GaSe (P-6m2)
functional: r2SCAN+SOC
Seebeck coefficient Sa of the undoped material at 600 K: -954 μV K⁻¹
Seebeck coefficient Sc of the undoped material at 600 K: 676 μV K⁻¹

Bi2Se2S (Immm, orthorhombic)
functional: r2SCAN+SOC
remark: The undoped crystal's own electrons and holes change the coefficient by 10 μV/K or more up to 10¹⁹ per cm³ at 300 K, up to 10²⁰ at 600 K and up to 10²⁰ at 900 K, and the second set's often at heavier doping and lower temperature too. Those values, of which some even have their sign reversed, hang on the gap, and on giving electrons and holes the same relaxation time. r2SCAN usually makes a gap too narrow. HSE06 gives these bands a gap of 0.10 eV
Seebeck coefficient Sc of the undoped material at 900 K: -2 μV K⁻¹

La2ZrS5 (Pnma, orthorhombic)
functional: r2SCAN+SOC
intrinsic Seebeck coefficient along the b axis at 600 K: 85 μV K⁻¹
Seebeck coefficient Sc of the undoped material at 600 K: 273 μV K⁻¹

TiGeTe6 (C2/m, monoclinic)
functional: HSE06+SOC
intrinsic Seebeck coefficient at 600 K: -12 μV K⁻¹
intrinsic Seebeck coefficient at 900 K: 3 μV K⁻¹

La3CuSnS7 (P63, hexagonal)
functional: r2SCAN+SOC
Seebeck coefficient Sa of the undoped material at 900 K: -57 μV K⁻¹
Seebeck coefficient Sc of the undoped material at 900 K: -1148 μV K⁻¹

Sc2S3 (Fddd)
functional: r2SCAN+SOC
Seebeck coefficient Sa of the undoped material at 600 K: -340 μV K⁻¹
intrinsic Seebeck coefficient along the b axis at 600 K: -338 μV K⁻¹
Seebeck coefficient Sc of the undoped material at 600 K: -227 μV K⁻¹

Sr2Zn2As3 (C2/m, monoclinic)
functional: HSE06+SOC
intrinsic Seebeck coefficient at 300 K: -274 μV K⁻¹
intrinsic Seebeck coefficient at 900 K: -4 μV K⁻¹

BiAl2Se4 (P4/nnc, tetragonal)
functional: HSE06+SOC
intrinsic Seebeck coefficient at 900 K: 60 μV K⁻¹

Ag3InAl2Se6 (I-4, tetragonal)
functional: r2SCAN+SOC
remark: The undoped crystal's own electrons and holes change the coefficient by 10 μV/K or more up to 10¹⁸ per cm³ at 900 K, and the second set's often at heavier doping and lower temperature too. Those values hang on the gap, and on giving electrons and holes the same relaxation time. r2SCAN usually makes a gap too narrow. HSE06 gives these bands a gap of 1.75 eV
Seebeck coefficient Sa of the undoped material at 600 K: -855 μV K⁻¹
Seebeck coefficient Sc of the undoped material at 600 K: -879 μV K⁻¹

SrIrIn4 (Pmma, orthorhombic)
functional: r2SCAN+SOC
remark: The undoped crystal's own electrons and holes change the coefficient by 10 μV/K or more up to 10²¹ per cm³ at 300 K, up to 10²¹ at 600 K and up to 10²¹ at 900 K, and the second set's often at heavier doping and lower temperature too. Those values hang on the overlap, and on giving electrons and holes the same relaxation time
Seebeck coefficient Sc of the undoped material at 300 K: 1 μV K⁻¹
Seebeck coefficient Sc of the undoped material at 600 K: 1 μV K⁻¹

Ge2Sb2Se5 (P-3m1, trigonal)
functional: r2SCAN+SOC
remark: The undoped crystal's own electrons and holes change the coefficient by 10 μV/K or more up to 10²⁰ per cm³ at 300 K, up to 10²⁰ at 600 K and up to 10²⁰ at 900 K, and the second set's often at heavier doping and lower temperature too. Those values, of which some even have their sign reversed, hang on the overlap, and on giving electrons and holes the same relaxation time. r2SCAN can close a real gap. HSE06 gives these bands no gap
Seebeck coefficient Sa of the undoped material at 600 K: -4 μV K⁻¹

Cs2LiVS4 (Fddd, orthorhombic)
functional: r2SCAN+SOC
Seebeck coefficient Sa of the undoped material at 900 K: -196 μV K⁻¹